When tetragonal BC3Ta8 in #89 is calculated with MACE-MPA-0 (machine-learned potential), the transverse speed of sound in a polycrystal is 2.615 km/s and the elastic Debye temperature is 369.1 K.
We ran MACE-MPA-0 (machine-learned potential) on rhombohedral Al2BiO6Sc in #146 and found that its transverse speed of sound in a polycrystal is 3.723 km/s and its elastic Debye temperature is 557.1 K.
We ran PET-OMat-S (machine-learned potential) on hexagonal Co9IrRh2 in #189 and found that its transverse speed of sound in a polycrystal is 3.137 km/s and its elastic Debye temperature is 454.8 K.
When orthorhombic In4PSb3 in #38 is calculated with MACE-MPA-0 (machine-learned potential), the transverse speed of sound in a polycrystal is 1.839 km/s and the elastic Debye temperature is 190.0 K.
We ran PET-OMat-S (machine-learned potential) on Ta4N4SeS3 in I4mm and found that its transverse speed of sound in a polycrystal is 2.874 km/s and its elastic Debye temperature is 404.7 K.
When tetragonal CrHfN3Zr in #107 is calculated with DFT-PBE, the transverse speed of sound in a polycrystal is 3.939 km/s and the elastic Debye temperature is 580.9 K.
When orthorhombic PdPt3S4 in #69 is calculated with DFT-PBEsol, the transverse speed of sound in a polycrystal is 1.806 km/s and the elastic Debye temperature is 230.9 K.
When monoclinic HfO12Si3Zr2 in #3 is calculated with SevenNet-0 (machine-learned potential), the transverse speed of sound in a polycrystal is 2.618 km/s and the elastic Debye temperature is 341.4 K.
When tetragonal Ag3Cu5 in #139 is calculated with DFT-PBEsol, the transverse speed of sound in a polycrystal is 2.184 km/s and the elastic Debye temperature is 307.6 K.
We ran DFT-r2SCAN on monoclinic AlGaInN6Sc3 in #8 and found that its transverse speed of sound in a polycrystal is 4.863 km/s and its elastic Debye temperature is 727.7 K.
We ran SevenNet-l3i5 (machine-learned potential) on orthorhombic NbO8TaV2 in #21 and found that its transverse speed of sound in a polycrystal is 2.744 km/s and its elastic Debye temperature is 393.2 K.
We ran Stillinger-Weber (force field) on monoclinic CdHg4STe4 in #8 and found that its transverse speed of sound in a polycrystal is 1.454 km/s and its elastic Debye temperature is 153.6 K.
We ran PET-MAD-S 1.6 (machine-learned potential) on trigonal Ag2AsNaPSc in #150 and found that its transverse speed of sound in a polycrystal is 2.468 km/s and its elastic Debye temperature is 306.7 K.
We ran PET-OMat-S (machine-learned potential) on trigonal Al4B7GaN12 in #156 and found that its transverse speed of sound in a polycrystal is 6.688 km/s and its elastic Debye temperature is 1105 K.
We ran rigid-ion Morse (force field) on Mg3ZnGe4O12 in C2 and found that its transverse speed of sound in a polycrystal is 3.082 km/s and its elastic Debye temperature is 450.5 K.
When MnV3Al2B4 in Cm is calculated with MACE-MPA-0 (machine-learned potential), the transverse speed of sound in a polycrystal is 5.342 km/s and the elastic Debye temperature is 820.4 K.